{"compound": "Ga2Al6N4Sb3As", "space_group": "Cm", "method": "r²SCAN", "remark": "doubtful: it includes the strain energy of another functional's geometry", "mixing energy relative to GaAl₃N₂Sb₂ and GaAl₃N₂As₂ in the Cmm2 structure [meV per atom]": 27.75}